Simulation summary

r2SCAN predicts that PdAs3 (Im-3) has a color coordinate L* of 78, a CIELAB a* of -2, a CIELAB b* (+ yellow, − blue) of 3 and a C*_ab of 3. r2SCAN+U gives CuMn5(PO4)6 (P1) a P–O nearest-neighbor distance of 1.48 Å, a Mn–O nearest-neighbor distance of 1.81 Å and a Cu–O nearest-neighbor distance of 1.91 Å. r2SCAN gives SrAg4Bi (F-43m) a strontium electric field gradient (V_zz) of 0.00 ×10²¹ V/m², a silver electric field gradient (V_zz) of -10.8 ×10²¹ V/m², a η of the EFG at Ag of 0.00 and a bismuth electric field gradient (V_zz) of 0.00 ×10²¹ V/m². r2SCAN predicts that ScMgZrRu (P4mm) has a mean atoms-in-molecules (AIM) basin volume for Sc of 12.9 Å³, a mean atoms-in-molecules (AIM) basin volume for Mg of 12.7 Å³, a mean atoms-in-molecules (AIM) basin volume for Zr of 25.6 Å³ and a mean atoms-in-molecules (AIM) basin volume for Ru of 28.7 Å³. r2SCAN gives CrRh4AgGa2 (P4/mmm) a chromium electric field gradient (V_zz) of -0.13 ×10²¹ V/m², a η of the EFG at Cr of 0.00, an absolute value of the nuclear quadrupole coupling constant of chromium of 0.484 MHz, a highest Cr NQR frequency of 0.242 MHz, a rhodium electric field gradient (V_zz) of -4.85 ×10²¹ V/m² and a η of the EFG at Rh of 0.60. r2SCAN gives ScHfS3 (P21/m) a modulus of rigidity of 36.8 GPa, a modulus of elasticity in tension of 92.8 GPa, a Poisson's ratio (μ) of 0.26, a density of 5.06 g cm⁻³, an inverse volume compressibility of 62.1 GPa and an A_U of 1.1. r2SCAN predicts that Sr3Ir2Sn4 (C2/m) has a second-order elastic constant C44 of 26.6 GPa, a second-order elastic constant C55 of 20.5 GPa, a second-order elastic constant C66 of 31.6 GPa, a second-order elastic constant C15 of 3.4 GPa, a second-order elastic constant C25 of 5.3 GPa and a second-order elastic constant C35 of -10.9 GPa. r2SCAN+rVV10 gives C9H7ClN2O2 (P-1) an energy offset between the first and second valence bands of 0.04 eV.